| Compound | Space group | Method | Result |
|---|---|---|---|
| Ca2AuP | R-3m | r2SCAN+rVV10 shifted to the HSE06 gap | refractive index at long wavelengths 3.22; electronic permittivity 10.4; refractive index at 589 nm 3.68; birefringence at long wavelengths 0.561; birefringence at 589 nm 0.048; onset of direct absorption at 1 per μm 0.99 eV |
| MgAlO(PO4) | P21/c | r2SCAN shifted to the HSE06 gap | refractive index at long wavelengths 1.55; electronic permittivity 2.39; refractive index at 589 nm 1.56; birefringence at long wavelengths 0.004; birefringence at 589 nm 0.005; Abbe number 84 |
| Cs2GaTiS4 | Fddd | r2SCAN+rVV10 shifted to the HSE06 gap | refractive index at long wavelengths 2.01; electronic permittivity 4.03; refractive index at 589 nm 2.22; birefringence at long wavelengths 0.288; birefringence at 589 nm 0.650; onset of direct absorption at 1 per μm 2.19 eV |
| Ba2FeO3F | P4/nmm | r2SCAN+U shifted to the HSE06 gap | refractive index at long wavelengths 1.96; electronic permittivity 3.83; refractive index at 589 nm 2.01; birefringence at long wavelengths 0.044; birefringence at 589 nm 0.061; Abbe number 22 |
| Mo5O12F3 | P1 | r2SCAN+U shifted to the HSE06 gap | refractive index at long wavelengths 3.61; electronic permittivity 13.0; refractive index at 589 nm 1.97; birefringence at long wavelengths 1.435; birefringence at 589 nm 0.945; onset of direct absorption at 1 per μm 0.59 eV |
| RhH2F6 | C2/c | r2SCAN+rVV10 shifted to the HSE06 gap | refractive index at long wavelengths 1.68; electronic permittivity 2.84; refractive index at 589 nm 1.76; birefringence at long wavelengths 0.176; birefringence at 589 nm 0.233; onset of direct absorption at 1 per μm 2.50 eV |
| Ca2MgCrN4 | Pmn21 | r2SCAN shifted to the HSE06 gap | refractive index at long wavelengths 2.41; electronic permittivity 5.81; refractive index at 589 nm 2.62; birefringence at long wavelengths 0.072; birefringence at 589 nm 0.136; onset of direct absorption at 1 per μm 2.81 eV |
| Y2MgS4 | Cmc21 | r2SCAN shifted to the HSE06 gap | refractive index at long wavelengths 2.41; electronic permittivity 5.82; refractive index at 589 nm 2.54; birefringence at long wavelengths 0.065; birefringence at 589 nm 0.081; onset of direct absorption at 1 per μm 3.12 eV |